DFT results

With r²SCAN+rVV10, we obtain for Sn5PbS4Se2 [Amm2] (remark: doubtful: the cell and its end members may not have kept one structure) a ΔH_mix relative to Pb3S2Se (I4/mmm) and Sn3S2Se (I4/mmm) of -1.016 meV/atom.